DFT results

Compound, Space group, System, Theory, Remark, Result
Ag3IrCl6F2, C2/m, -, r²SCAN, -, "sizes of spin moments (with spin-orbit coupling, Ir) 0.26 μB"
In (101)/MgO (001) stack, -, -, r2SCAN+rVV10, -, spacing 3.01 Å
IrNbTa₆, Cmmm, Mössbauer hyperfine parameters of 193Ir, r²SCAN, -, quadrupole splitting (Ir) 0.33 mm/s; field gradient Vzz (Ir) 2.07 ×10²¹ V/m²; field gradient's asymmetry (Ir) 0.37
amorphous Al₀.₉Pr₀.₁O₁.₅ deposited on GaN, -, -, r²SCAN, a learned potential made the glass, insulator density 3.436 g/cm³; insulator's optical permittivity 2.838
CrPt₁₂Sn₃, P4/mmm, -, r2SCAN+SOC, -, magnetic anisotropy constant 2.10 MJ/m³
B₆OsTm₂, Pbam, Mössbauer hyperfine parameters of 189Os, r²SCAN, -, quadrupole coupling (Os) 4.46 mm/s; field gradient Vzz (Os) 6.26 ×10²¹ V/m²; field gradient's asymmetry (Os) 0.79
Bi₂CaEuRb₂, P4̄m2, -, r2SCAN+U, -, Neel temperature 15 K; Curie Weiss temperature -34 K
MgRh₅V₄, P4/mmm, -, r²SCAN, -, Curie Weiss temperature 51 K
C₂H₄Ba₂F₂O₆S₂, P2₁/c, -, r2SCAN+rVV10 and r2SCAN, -, electron polaron mass 4.7 m_e
Tb2NpN4, Pbam, -, r²SCAN, 4f levels left out, formation energy with spin-orbit coupling -1.775 eV/atom
La8IrZn2, C2/m, 193Ir Mössbauer spectrum, r²SCAN, -, quadrupole splitting (Ir) 0.77 mm/s; field gradient Vzz (Ir) 4.36 ×10²¹ V/m²; field gradient's asymmetry (Ir) 0.95
Hf2TlC, P63/mmc, -, HSE06+SOC, -, "undoped Seebeck coefficient (a, 600 K) 6 μV/K"